Computed values

r²SCAN predicts that Ba8SrIn2 [Imm2] has a Ba 5p electron count per atom (filled states) of 6.0, a centre of gravity of the occupied Ba 5p states with respect to the Fermi energy of -14.56 eV, an In 5s electron count per atom (filled states) of 1.7, a centre of gravity of the occupied In 5s states with respect to the Fermi energy of -4.82 eV, an In 5p electron count per atom (filled states) of 3.4 and a centre of gravity of the occupied In 5p states with respect to the Fermi energy of -0.75 eV. r2SCAN+U gives orthorhombic Cs2 K1 O5 Pu1 [#71] a Cs 5p electron count per atom (filled states) of 5.9, a centroid of the occupied Cs 5p PDOS (E<sub>VBM</sub> = 0) of -7.57 eV, a K 3p electron count per atom (filled states) of 6.0, a centroid of the occupied K 3p PDOS (E<sub>VBM</sub> = 0) of -12.60 eV, a Pu 6d electron count per atom (filled states) of 1.7 and a centroid of the occupied Pu 6d PDOS (E<sub>VBM</sub> = 0) of -3.05 eV. r²SCAN predicts that InNbS2 [P-6m2] has an In 5s electron count per atom (filled states) of 1.3, a centre of gravity of the occupied In 5s states with respect to the Fermi energy of -4.85 eV, an In 5p electron count per atom (filled states) of 1.6, a Nb 4d electron count per atom (filled states) of 4.2, a S 3p electron count per atom (filled states) of 4.4 and a centre of gravity of the occupied S 3p states with respect to the Fermi energy of -3.84 eV. r2SCAN+rVV10 predicts that orthorhombic Al1 Ba1 Bi2 [#63] has a Ba 5p electron count per atom (filled states) of 6.0, a centre of gravity of the occupied Ba 5p states with respect to the Fermi energy of -14.40 eV, an Al 3p electron count per atom (filled states) of 2.1, a Bi 6s electron count per atom (filled states) of 1.7, a centre of gravity of the occupied Bi 6s states with respect to the Fermi energy of -10.98 eV and a Bi 6p electron count per atom (filled states) of 3.8.